Simulation summary

## MgZr3N (Pm-3m), point defect Bi_{Zr}, 1/24 substitution
r²SCAN results
a-axis length: 4.536 Å
mean dopant–neighbour distance over the 2 closest atoms: 2.410 Å
change in cell volume per atom: 1.162 %